Computed values

Compound; Symmetry; Theory; Result
LaNi2Ge3; I4/mmm, tetragonal; r2SCAN meta-GGA; "electrons per atom (filled shells, Ge 4s) 1.4; band centre from the Fermi level (filled shells, Ge 4s) -8.76 eV; electrons per atom (filled shells, Ge 4p) 2.8; band centre from the Fermi level (filled shells, Ge 4p) -3.26 eV"
Y4AlSi4; C2/m, monoclinic; r2SCAN meta-GGA; "electrons per atom (filled shells, Y 4d) 2.2; band centre from the Fermi level (filled shells, Y 4d) -2.06 eV; electrons per atom (filled shells, Al 3p) 2.2; band centre from the Fermi level (filled shells, Al 3p) -3.34 eV; electrons per atom (filled shells, Si 3p) 3.0; band centre from the Fermi level (filled shells, Si 3p) -2.98 eV"
Sc12Co6Cu; Im-3, cubic; r2SCAN meta-GGA; "electrons per atom (filled shells, Sc 3d) 1.9; band centre from the Fermi level (filled shells, Sc 3d) -1.46 eV; electrons per atom (filled shells, Co 3d) 8.0; band centre from the Fermi level (filled shells, Co 3d) -1.93 eV; electrons per atom (filled shells, Cu 3d) 9.7; band centre from the Fermi level (filled shells, Cu 3d) -2.86 eV"
EuMg2Bi2; P-3m1, trigonal; r²SCAN+rVV10; "electrons per atom (filled shells, Eu 5d) 1.4; electrons per atom (filled shells, Eu 4f) 7.0; band centre from the valence band top (filled shells, Eu 4f) -0.26 eV; electrons per atom (filled shells, Bi 6s) 1.7; band centre from the valence band top (filled shells, Bi 6s) -11.31 eV; electrons per atom (filled shells, Bi 6p) 4.5"
Cs2GeI2Br2; I4/mmm, tetragonal; r²SCAN+rVV10; "electrons per atom (filled shells, Cs 5p) 6.0; band centre from the valence band top (filled shells, Cs 5p) -8.60 eV; electrons per atom (filled shells, Ge 4s) 1.9; band centre from the valence band top (filled shells, Ge 4s) -7.15 eV; electrons per atom (filled shells, Ge 4p) 1.9; electrons per atom (filled shells, I 5p) 5.3"
Ba2Pd4CuGe3; P-4m2, tetragonal; r2SCAN meta-GGA; "electrons per atom (filled shells, Ba 5p) 6.0; band centre from the Fermi level (filled shells, Ba 5p) -13.23 eV; electrons per atom (filled shells, Pd 4d) 9.4; band centre from the Fermi level (filled shells, Pd 4d) -3.25 eV; electrons per atom (filled shells, Cu 3d) 9.8; band centre from the Fermi level (filled shells, Cu 3d) -2.36 eV"
FeGa3; P4_2/mnm, tetragonal; r2SCAN meta-GGA; "electrons per atom (filled shells, Fe 3d) 7.1; band centre from the valence band top (filled shells, Fe 3d) -1.31 eV; electrons per atom (filled shells, Ga 4s) 1.1; band centre from the valence band top (filled shells, Ga 4s) -5.88 eV; electrons per atom (filled shells, Ga 4p) 2.0; band centre from the valence band top (filled shells, Ga 4p) -3.60 eV"
K4PtP2S8; P-1, triclinic; r²SCAN+rVV10; "electrons per atom (filled shells, K 3p) 6.0; band centre from the valence band top (filled shells, K 3p) -13.18 eV; electrons per atom (filled shells, Pt 5d) 8.7; band centre from the valence band top (filled shells, Pt 5d) -2.28 eV; electrons per atom (filled shells, P 3p) 2.8; electrons per atom (filled shells, S 3p) 4.7"
KTcBr3; C2/m, monoclinic; r²SCAN+rVV10; "electrons per atom (filled shells, K 3p) 6.0; band centre from the valence band top (filled shells, K 3p) -13.97 eV; electrons per atom (filled shells, Tc 4d) 5.9; band centre from the valence band top (filled shells, Tc 4d) -3.06 eV; electrons per atom (filled shells, Br 4p) 5.5; band centre from the valence band top (filled shells, Br 4p) -3.74 eV"
Sr2Fe(PO4)3; C2/c, monoclinic; r²SCAN+U; "electrons per atom (filled shells, Fe 3d) 5.6; band centre from the valence band top (filled shells, Fe 3d) -5.89 eV; electrons per atom (filled shells, P 3p) 1.0; band centre from the valence band top (filled shells, P 3p) -4.71 eV; electrons per atom (filled shells, O 2p) 5.0; band centre from the valence band top (filled shells, O 2p) -2.61 eV"
PrOsPO; P4/nmm, tetragonal; r2SCAN meta-GGA; "electrons per atom (filled shells, Pr 5d) 1.5; band centre from the Fermi level (filled shells, Pr 5d) -4.08 eV; electrons per atom (filled shells, Os 5d) 7.2; band centre from the Fermi level (filled shells, Os 5d) -2.95 eV; electrons per atom (filled shells, P 3p) 3.5; band centre from the Fermi level (filled shells, P 3p) -4.64 eV"
Na2FeGeF6; P1, triclinic; r²SCAN+U; "electrons per atom (filled shells, Fe 3d) 6.1; band centre from the valence band top (filled shells, Fe 3d) -3.29 eV; electrons per atom (filled shells, Ge 4s) 1.8; band centre from the valence band top (filled shells, Ge 4s) -5.50 eV; electrons per atom (filled shells, Ge 4p) 0.8; band centre from the valence band top (filled shells, Ge 4p) -5.89 eV"
CH6Br3CaN3; Pnma; r²SCAN+rVV10; "electrons per atom (filled shells, Br 4p) 5.7; band centre from the valence band top (filled shells, Br 4p) -0.83 eV"
Cs2BaBe2F8; R-3m; r2SCAN meta-GGA; "electrons per atom (filled shells, Cs 5p) 5.9; band centre from the valence band top (filled shells, Cs 5p) -4.18 eV; electrons per atom (filled shells, Ba 5p) 5.9; band centre from the valence band top (filled shells, Ba 5p) -8.44 eV; electrons per atom (filled shells, F 2p) 5.7; band centre from the valence band top (filled shells, F 2p) -1.09 eV"
La2Mg3Sn2; C2/m, monoclinic; r2SCAN meta-GGA; "electrons per atom (filled shells, Sn 5p) 3.6; band centre from the Fermi level (filled shells, Sn 5p) -2.20 eV"
LaYTeS; R3m, rhombohedral; r²SCAN+rVV10; "electrons per atom (filled shells, Te 5p) 4.5; band centre from the Fermi level (filled shells, Te 5p) -3.75 eV; electrons per atom (filled shells, S 3p) 4.5; band centre from the Fermi level (filled shells, S 3p) -5.26 eV"